First-principles data

Calculations on Y3Pt4Si4 in Immm with r2SCAN meta-GGA yield a hyperbolic bandwidth of 0.00 eV and an average interband ε₂ between 800 and 2500 nm of 31.

Calculations on Ti3Al5 in Cmmm with r2SCAN meta-GGA yield a hyperbolic bandwidth of 0.00 eV and an average interband ε₂ between 800 and 2500 nm of 40.

With r2SCAN meta-GGA, we obtain for BaAu4In2 in I4/mmm a hyperbolic bandwidth of 0.00 eV and an average interband ε₂ between 800 and 2500 nm of 51.

Calculations on La8SiAs3Te4 in R-3m with r²SCAN+rVV10 yield a hyperbolic bandwidth of 0.00 eV and an average interband ε₂ between 800 and 2500 nm of 2.5.

Calculations on BaMg4Zn2 in Cmmm with r2SCAN meta-GGA yield a hyperbolic bandwidth of 0.00 eV and an average interband ε₂ between 800 and 2500 nm of 37.

With r2SCAN meta-GGA, we obtain for Mg2Au3Al2 in C2/m a hyperbolic bandwidth of 0.00 eV and an average interband ε₂ between 800 and 2500 nm of 38.

With r2SCAN meta-GGA, we obtain for Pd3AuAl2 in P21/m a hyperbolic bandwidth of 0.00 eV and an average interband ε₂ between 800 and 2500 nm of 46.

With r2SCAN meta-GGA, we obtain for YbPdAl2 in Cmcm a hyperbolic bandwidth of 0.00 eV and an average interband ε₂ between 800 and 2500 nm of 42.

With r2SCAN meta-GGA, we obtain for Ce2Ni5Zn2 in R-3m a hyperbolic bandwidth of 0.00 eV and an average interband ε₂ between 800 and 2500 nm of 54.

With r2SCAN meta-GGA, we obtain for YMg4Pt in Pmma a hyperbolic bandwidth of 0.00 eV and an average interband ε₂ between 800 and 2500 nm of 43.

With r²SCAN+rVV10, we obtain for TaWS4 in Cmm2 a hyperbolic bandwidth of 0.41 eV and an average interband ε₂ between 800 and 2500 nm of 6.4.

With r2SCAN meta-GGA, we obtain for Ni6Zn2Al in P-62m a hyperbolic bandwidth of 0.00 eV and an average interband ε₂ between 800 and 2500 nm of 47.

With r2SCAN meta-GGA, we obtain for WRu3 in Pmm2 a hyperbolic bandwidth of 0.00 eV and an average interband ε₂ between 800 and 2500 nm of 59.

With r2SCAN meta-GGA, we obtain for DyPt2Ge2 in P4/nmm a hyperbolic bandwidth of 0.00 eV and an average interband ε₂ between 800 and 2500 nm of 28.

Calculations on YAuZn4 in Cmcm with r2SCAN meta-GGA yield a hyperbolic bandwidth of 0.00 eV and an average interband ε₂ between 800 and 2500 nm of 50.

With r2SCAN meta-GGA, we obtain for La2Pt2Ga in Cmmm a hyperbolic bandwidth of 0.00 eV and an average interband ε₂ between 800 and 2500 nm of 30.

Calculations on Ca2Ir2ZnAl in Ibam with r2SCAN meta-GGA yield a hyperbolic bandwidth of 0.00 eV and an average interband ε₂ between 800 and 2500 nm of 36.

Calculations on Y4Rh2Zn in P4/mmm with r2SCAN meta-GGA yield a hyperbolic bandwidth of 0.00 eV and an average interband ε₂ between 800 and 2500 nm of 31.

With r2SCAN meta-GGA, we obtain for BaInGe in P3m1 a hyperbolic bandwidth of 0.00 eV and an average interband ε₂ between 800 and 2500 nm of 6.4.

Calculations on Cu2Zn in I41/amd with r2SCAN meta-GGA yield a hyperbolic bandwidth of 0.00 eV and an average interband ε₂ between 800 and 2500 nm of 11.

Calculations on YScIn in P63/mmc with r2SCAN meta-GGA yield a hyperbolic bandwidth of 0.00 eV and an average interband ε₂ between 800 and 2500 nm of 24.

With r²SCAN+rVV10, we obtain for Ni5GeSe2 in I4/mmm a hyperbolic bandwidth of 0.00 eV and an average interband ε₂ between 800 and 2500 nm of 33.

Calculations on Zr4ZnO2 in Cmcm with r2SCAN meta-GGA yield a hyperbolic bandwidth of 0.00 eV and an average interband ε₂ between 800 and 2500 nm of 38.

Calculations on Y2Au3Al4Si2 in Cmmm with r2SCAN meta-GGA yield a hyperbolic bandwidth of 0.00 eV and an average interband ε₂ between 800 and 2500 nm of 37.